Calculated properties

Compound; Space group; Case; Method; Remark; Result
P-4m2 phase of Si3Ge with carbon substituted for 0.694% of its silicon atoms (2.5×10²⁰ dopants per cm³); -; ordered alloy, periodic array of neutral dopants, site beside 4 Si, at the undoped r2SCAN lattice, site symmetry -42m; r2SCAN meta-GGA; "not checked against measurements; another form is close in energy, and other methods may prefer it"; "mean C nearest-neighbour bond length 2.023 Å; off-site displacement of the carbon atom 0.00 Å; average nearest-neighbor distance of the replaced atom in the undoped crystal 2.362 Å; mean linear eigenstrain of the cell -0.211 %; strain along the c axis if the cell were allowed to relax -0.210 %; in-plane lattice strain (⊥ c) on relaxing the cell -0.211 %"
aqueous conversion of [Ga(NH3)(OH)(H2O)4]²⁺ (octahedral, singlet) to [Ga(NH3)(OH)(H2O)3]²⁺ (trigonal bipyramidal, singlet); -; balanced by liquid water; ωB97M-V/SMD//B3LYP-D4 with no outer waters; not checked against measurements; standard free energy change ΔG° at 25 °C 13.5 kJ mol⁻¹
calcium- and silicon-codoped wurtzite AlN, with 8.33% and 8.33% of cation sites occupied, respectively; -; (0001) film at +1% biaxial strain, one quasi-random Al40Ca4Si4N48 cell; HSE06 on r2SCAN+rVV10 geometries; this method missed its lab check; theoretical bandgap energy (counting any defect levels) 4.30 eV
amorphous H12Si108 (a-Si:H, 10 at.% H); -; reaction Si-Si + HF → Si-F + H-Si of one molecule with one Si-Si bond, at one 2.37 Å bond picked as typical, with the attacked Si bonded to 4 Si, and the leaving Si to 4 Si at angles of 90°, 96° and 116° to the bond; rev-vdW-DF2 on r2SCAN+rVV10 geometries; "not checked against measurements; a learned potential made the glass; some cells of the glass have a lower form"; energy of the pre-reaction complex relative to the gas-phase molecule and the bare glass 0.93 eV
bond-breaking step HCOOH* → COOH* + H* on chlorine-precovered rhodium (111), 6.0 Cl nm⁻²; -; 1.01 nm² cell; rev-vdW-DF2; -; "r(C···H) of the scissile bond in the transition structure 1.32 Å; imaginary frequency of the transition state (magnitude, rigid slab) 111 cm⁻¹; q_Bader(ads) at the TS -0.09 e; ZPE(TS) − ZPE(reactant state) -0.11 eV"
CH3CHCH adsorbed on Al/Ir-terminated IrAl(110); -; -; rev-vdW-DF2; this method missed its lab check; ΔE_f [CH4(g)/H2(g) reference] 2.12 eV
Sn silicate Si-O scission by F⁻(aq) (cluster model Si(OH)3-OSn(OH)3); -; 3 further explicit waters, etchant at 1 mol/L, associative path; r2SCAN-D4/SMD//B3LYP-D4; "this method missed its lab check; the metal has fewer neighbors than in many solids, so may react far more easily than its film; the metal may hold too few waters; forms with a further bridge, which can be much lower, were left out"; "Gibbs free energy of activation ΔG‡ at 25 °C for the greatest climb from the reactants or any previously reached minimum 52.8 kJ mol⁻¹; per-bond log10 TST rate (rate in s⁻¹) for 1 M etchant at T = 25 °C 3.5"
bilayer of MoSSe (Se-Mo-S from the bottom) on MoSSe (S-Mo-Se from the bottom) in AbA CbC stacking; -; sites lettered from the bottom, anions in capitals; HSE06 on r2SCAN+rVV10 geometries; not checked against measurements; theoretical bandgap energy 1.90 eV
hexagonal Ru; P6_3/mmc; atomic chlorine adsorbed on the (0001) surface, unreconstructed, with the B step (close-packed, with a triangular microfacet), on the vicinal (01-19) surface with terraces 10.5 Å wide on average, between A and B steps in turn, one Cl per 8.1 Å of step, with Cl at the step, bonded to 1 Ru of the step's edge and 1 Ru of the terrace; DFT (PBEsol); "not checked against measurements; on a coarse k-mesh; may be a saddle"; site energy referenced to the most favourable position at the step 0.63 eV
ScF3(100) at its sixfold site; -; reaction Sc* + F* + CH4(g) → Sc(CH3)* + HF(g) at a top Sc atom (originally bonded to 6 F), 1.62 nm² cell; rev-vdW-DF2//r2SCAN+rVV10; not checked against measurements; reaction energy ΔE for taking up the ligand 2.64 eV
decomposition of SiHI* into SiI* and H* over Si/Ti-terminated TiSi2(131) in the C54 phase (lattice constants ordered a < b < c); -; -; optB88-vdW//rev-vdW-DF2; "the same calculation in rev-vdW-DF2 missed its lab check; the top lies below the separated reactants or products"; reaction barrier measured from the adsorbed reactant 0.39 eV
amorphous oxide of In and Zn in the atomic ratio 1:2; -; Zn atom (bonded to 4 O at 1.93 to 1.95 Å), defect-free, quenched sample 1; r2SCAN meta-GGA; "such values missed their lab check; a learned potential made the glass; the sign means little, as η is near 1"; "QCC C_Q for Zn-67 17.4 MHz; η_Q 0.94"
free-standing (001) slab of nonpolar orthorhombic (Pbcn) HfO2 with 6 cation layers; -; indexed on a 4.9 × 5.7 × 5.2 Å cell, with 1 H2O taken up on each face per 28 Å² cell; HSE06 on r2SCAN+rVV10 geometries; the same calculation in r2SCAN+rVV10 missed its lab check; "surface energy γ (mean of both faces, relative to the crystal and free H2O at 0 K) 0.70 J/m²; ΔE per adsorbed H2O with respect to the clean film (negative when adsorption is favored) -1.646 eV"
ferroelectric orthorhombic ZrO2; -; F_{O}, on the 4a site with 3 Zr + 1 O neighbours at a mean 2.23 Å, with the pure elements as reservoirs; HSE06 hybrid DFT; not checked against measurements; "formation energy with the Fermi level at midgap -1.14 eV; preferred defect charge q with the electron chemical potential at mid-gap 1 e; charge-state +1 formation energy (E_F at the VB maximum) -3.90 eV; charge-state 0 formation energy (E_F at the VB maximum) 1.24 eV"
gaseous FeOBr; -; name: bromooxoiron; ωB97X-D3(BJ); -; "q_Hirshfeld(Fe) 0.62 e; q_Hirshfeld(O) -0.36 e; q_Hirshfeld(Br) -0.26 e; Hirshfeld spin population on the Fe atom 4.03; Hirshfeld spin population on the O atom 0.87; Hirshfeld spin population on the Br atom 0.10"
amorphous mixed oxide of indium, gallium and zinc in the atomic proportions 2:1:1; -; "O atom (bonded to 2 In and 1 Ga; 2.93 Å from the defect) at an O vacancy holding one H (charge +1; as H on metal; the missing O was bonded to 3 In and 1 Ga; nearest metals In at 2.0 Å, Ga at 2.0 Å, In at 2.7 Å, In at 3.3 Å and Ga at 3.6 Å)"; LAK on r2SCAN geometries; "such values missed their lab check; a learned potential made the glass"; ¹⁷O quadrupolar coupling constant C_Q 3.99 MHz
the gas-phase oxidative addition Rh(C2H4)Cp + NH3 → RhH(C2H4)(NH2)Cp; -; -; transition-state theory with Eckart tunneling on PBE0-D3(BJ)//ωB97X-D3(BJ); "the same calculation in ωB97M-V missed its lab check on rates; may be far slower at low pressure"; "log10(k_∞/cm³ molecule⁻¹ s⁻¹) at 100 °C -17.4; log10(k_∞/cm³ molecule⁻¹ s⁻¹) at 200 °C -16.6; log10(k_∞/cm³ molecule⁻¹ s⁻¹) at 300 °C -16.1; log10(k_∞/cm³ molecule⁻¹ s⁻¹) at 400 °C -15.6"
unimolecular decomposition of POI(g) to PO(g) and I(g); -; -; B2GP-PLYP-D3(BJ)//ωB97X-D3(BJ); not checked against measurements; energy required to break the bond at T = 0 K 2.29 eV
graphite(0001); -; one impact of a neutral 42 eV Ar atom, incident along the normal, on a line that passes 0.08 Å from C at the top and 1.36 Å from C at the top, slab at 0 K, depths below the host's highest atom, negative above it; r2SCAN molecular dynamics; one trajectory, not a mean; "ΔE_pot at 172.7 fs 12.04 eV; ΔE_pot at 257.1 fs 14.92 eV"
gas-phase dissociation MoCl5(NMe3) → MoCl5 + NMe3; -; -; PBE0-D3(BJ)//ωB97X-D3(BJ); not checked against measurements; energy required to break the bond at T = 0 K 0.86 eV
bare W(110); -; "surface W atom (bonded to 10 W, and to O of the adsorbate; 0.1 Å above the adsorbate-free surface's top heavy atom; one of 2 alike) beside intact adsorbed MeCHO, coverage 0.88 per nm²"; r2SCAN ΔSCF on r2SCAN+rVV10 geometries; its lab check passed, but had no case like this; "W 4f7/2 binding energy (referenced to the Fermi level, calibrated to one measured line) 31.37 eV; W 4f7/2 BE shift from the substrate signal -0.02 eV; initial-state part of BE(W 4f7/2) − BE(substrate W 4f7/2) 0.15 eV; W 4f7/2 final-state shift vs. the substrate line -0.17 eV"
diamond-cubic Ge; -; (C_{Ge}–O_{i}) defect complex, at the measured lattice, charge 0, atom: C with 4 Ge at 2.05 to 2.11 Å, part of the defect; PBEsol ΔSCF on r2SCAN geometries; "such values missed their lab check; one k-point can split like atoms by about 0.3 eV; less sure, as charge may have moved towards the hole"; C 1s binding energy minus that of carbon substituting for germanium in charge state 0 -0.20 eV
cubic BN; F-43m; antiphase boundary with (110) as its boundary plane, after sliding sideways from the ideal structure, with 2×10²⁰ free electrons per cm³; PBEsol on r2SCAN geometries; not checked against measurements; fault energy per unit area 5815 mJ/m²
substitutional Si on the Ti site in amorphous Ti42C17N41; -; mean over sites; r2SCAN meta-GGA; "not checked against measurements; a learned potential made the glass; some hops differ from the host atom's; sites were chosen for an easy hop of the host's atom"; binding energy with an adjacent titanium vacancy, positive when binding is favorable 0.11 eV
strontium- and silicon-codoped wurtzite AlN, with 12.5% and 12.5% of cation sites occupied, respectively; -; stress-free, one quasi-random Al36Sr6Si6N48 cell, single domain; r2SCAN meta-GGA; not checked against measurements; "e33 1.00 C/m2; e31 -0.39 C/m2; e15 -0.34 C/m2; effective e31 of a clamped film -0.70 C/m2"
amorphous oxide of In and Ga in the atomic ratio 1:5; -; "Ga atom (bonded to 4 O; 3.40 Å from the defect) at an O vacancy (charge +2; the missing O was bonded to 1 In and 2 Ga; nearest metals Ga at 2.0 Å, In at 2.4 Å, Ga at 2.5 Å, Ga at 3.4 Å and Ga at 3.7 Å)"; r2SCAN meta-GGA; "such values missed their lab check; a learned potential made the glass; the structure isn't a minimum in HSE06; includes a lasting rearrangement of the glass"; "⁷¹Ga quadrupole coupling constant (C_Q) 12.4 MHz; η_Q 0.82"
amorphous mixed oxide of indium, gallium and zinc in the atomic proportions 3:1:2; -; "O atom (bonded to 2 In and 1 Ga; 3.02 Å from the defect) at an O vacancy holding one H (charge +1; as H on metal; the missing O was bonded to 2 In and 2 Zn; nearest metals Zn at 1.8 Å, In at 2.1 Å, In at 2.5 Å, Zn at 2.6 Å and In at 3.1 Å)"; r2SCAN meta-GGA; "such values missed their lab check; a learned potential made the glass"; "¹⁷O quadrupolar coupling constant C_Q 4.56 MHz; η_Q 0.29"
interstitial F in amorphous In-Ga-Zn-O with an In:Ga:Zn atomic ratio of 5:1:6; -; at a site where it rests at charge -1 as a fluoride ion, with F bonded to Zn at 2.20 Å, In at 2.21 Å, In at 2.26 Å, Fermi level at the conduction band minimum, against ½F2; HSE06 hybrid DFT; "a learned potential made the glass; not checked against measurements; one site in one model; includes a lasting rearrangement of the glass"; charged-state formation energy (q = -1) -2.83 eV
A15 AlMo3; -; -; r2SCAN meta-GGA; not checked against measurements; ρ₀λ figure of merit in the constant-mean-free-path approximation 14.4 ×10⁻¹⁶ Ω m²
gas-phase reaction MoO2Cl → MoOCl + O; -; -; r2SCAN+rVV10//PBE0-D3(BJ); not checked against measurements; ΔH_298K of reaction 634.3 kJ mol⁻¹
one tin adatom on unsupported graphene with a 555–777 reconstructed divacancy; -; -; r2SCAN+rVV10; not checked against measurements; permeation barrier across the sheet, referenced to the landing site 7.35 eV
amorphous Ga-Zn oxide (Ga:Zn = 1:5); -; "12 O atoms (those within 4 Å of the defect) at an O vacancy holding one H (charge +1; as H on metal; the missing O was bonded to 4 Zn; nearest metals Zn at 1.8 Å, Zn at 1.9 Å, Zn at 1.9 Å, Zn at 2.7 Å and Ga at 3.8 Å)"; r2SCAN meta-GGA; "not checked against measurements; a learned potential made the glass; without the cell's charged background, about 0.2 eV higher per unit of positive charge"; average initial-state O 1s core-level binding energy shift relative to the same atoms in the defect-free structure 0.17 eV